DFT results

formula; case; functional; remark; Bader charge of the reacting O atom at the transition state [e]; Bader charge of the reacting Cl atom at the transition state [e]; Bader charge of the reacting H atom at the transition state [e]
bare anatase TiO2(001); "etch step *Ti + *OH + HCl(g) → *Ti-Cl + H2O(g) (HCl turning OH into H2O; once the site has reacted with 1 HCl), 1.28 nm² cell"; r²SCAN+rVV10; "the path doesn't form the gaseous product; the saddle covers only a later part of the step; the surface is metastable, as it has a lower form"; -1.17; -0.32; 0.38